Ni7Pt in P4/mmm, on the lattice of Fe7Pt / DFT (PBEsol) / net magnetization: 0.5 μB/atom
CrPt3Se8 in C2/m / HSE12s / net magnetization: 0.2 μB/atom
CrMnP2 in P63/mmc / HSE06 hybrid DFT / net magnetization: 1.8 μB/atom
Mo2VTe4 in P-1 / DFT (PBEsol) / net magnetization: 0.0 μB/atom
CsF6Os in R-3m, [1-100] axis strained uniaxially by +0.5% / TPSS / net magnetization: 0.4 μB/atom
Mn4FeAl2O in P-3m1 / DFT (PBEsol) (remark: doubtful) / net magnetization: 1.0 μB/atom
CrLiS2 in P-3m1 / DFT (PBEsol) (remark: not the ground state) / net magnetization: 0.8 μB/atom
Ba3IrO6 in C2/m / PBEsol+SOC / net magnetization: 0.2 μB/atom